BaPbHf2O6 (P4/mmm)
functional: DFT (PBE)
remark: doubtful
hole effective mass mh* harmonically averaged over directions: 1.570 m_e

LiAg2P (Fm-3m)
functional: DFT (PBEsol)
formation energy from the elements: -0.15 eV atom⁻¹

ditungsten nitride (I41/amd)
functional: DFT (PBEsol)
volume per atom: 11.9 A^3/atom

yttrium orthoaluminate (R-3), +0.5% (0001) biaxial strain
functional: DFT (PBEsol)
ε⊥ (normal to the (0001) plane): -0.372 %

In6TeS5, sheet, -0.75% uniaxial strain along a shortest lattice vector
functional: HSE06@PBE
computed smallest direct gap: 2.851 eV

monoclinic sodium carbonate, +2.4% (001) biaxial strain
functional: DFT (LDA)
strain-induced change in total energy: 5.090 meV atom⁻¹
average in-plane normal stress (+ tensile, − compressive): 3.117 GPa

Pb3Ti2SnO9 (lead titanium tin oxide) (P4mm), -2.4% biaxial strain in (001), no Poisson relaxation
functional: DFT (r2SCAN)
nearest-neighbor distance averaged over all atoms: 2.035 angstrom
distance from titanium to the closest atom in its first coordination shell: 1.800 angstrom
longest Ti bond length in the first coordination shell: 2.252 angstrom

SnGe2SiO8 (Immm)
functional: PET-MAD-S 1.6 (machine-learned potential)
polycrystalline shear modulus in the Voigt-Reuss-Hill approximation: 129.0 GPa
Hill Young's modulus EH: 326.8 GPa

SnO2 (C2), +2% biaxial strain in the (001) plane
functional: PET-OMAD-S (machine-learned potential)
strain-induced change in total energy: 1.927 meV atom⁻¹
average in-plane normal stress (+ tensile, − compressive): 0.593 GPa

Ca4ScNbSe8 (calcium scandium niobium selenide) (C2/m)
functional: PET-MAD-S 1.6 (machine-learned potential)
polycrystalline shear modulus in the Voigt-Reuss-Hill approximation: 19.04 GPa
Hill Young's modulus EH: 50.60 GPa

K2LiFeP2 (Ibam)
functional: DFT (PBE)
a-axis lattice constant: 6.073 angstrom
lattice parameter b: 14.98 angstrom
lattice parameter c: 5.843 angstrom

Mg7ZnO8 (P2/m), +3.6% shear strain between [100] and [010]
functional: DFT (PBEsol)
strain-induced change in total energy: 4.646 meV atom⁻¹
τ: 4.407 GPa

Co-Ti compound CoTi (Pm-3m), cell parameters taken from CoFe
functional: DFT (PBEsol)
computed E_gap: 0.00 eV

CrGa4 (C2/m)
functional: DFT (r2SCAN)
net magnetization: 0.00 μ_B/atom

Sr2ZrTiO6 (strontium zirconium titanium oxide) (I4/m), +1% strain applied along the [001] axis
functional: DFT (r2SCAN)
total (electronic + ionic) dielectric constant: 76.8

Ba3SnTa2O9 (barium tin tantalum oxide) (P63/mmc)
functional: DFT (PBEsol)
formation energy from the elements: -2.79 eV atom⁻¹

Sn2STe, sheet, +1% biaxial strain in its plane
functional: DFT (PBE)
strain-induced change in total energy: 1.824 meV atom⁻¹
mean in-plane stress (σxx + σyy)/2 (negative in compression): 0.617 N/m

ordered AlP0.25As0.75 (Pmm2)
functional: GFN1-xTB (tight binding)
volume per atom: 21.5 A^3/atom

brookite titanium dioxide (Pbca), -1% strain applied along the [010] axis
functional: GFN1-xTB (tight binding)
strain-induced change in total energy: 0.553 meV atom⁻¹
uniaxial tensile stress (negative in compression): -1.836 GPa

Ti2PtPdSi2 (titanium platinum palladium silicide) (Pmn21), -2.4% strain applied along the [001] axis
functional: PET-OMat-S (machine-learned potential)
volume per atom: 14.8 A^3/atom

AlV (P4/mmm)
functional: DFT (LDA)
density of electronic states g(E) within roughly 0.2 eV on either side of the Fermi level: 0.710 states/eV per atom
⟨vF⟩: 3.637 10⁵ m/s

BaTiO2 (R3m)
functional: SevenNet-0 (machine-learned potential)
remark: without LO-TO splitting
maximum zone-center phonon frequency (no LO-TO splitting): 585 1/cm

WSSe (R3m), -0.75% (0001) biaxial strain
functional: SevenNet-l3i5+D3(BJ) (machine-learned potential)
strain-induced change in total energy: 1.554 meV atom⁻¹
average in-plane normal stress (+ tensile, − compressive): -1.849 GPa

Ba3SrZr2O8 (barium strontium zirconium oxide) (Amm2)
functional: rigid-ion Morse (force field)
volume per atom: 16.8 A^3/atom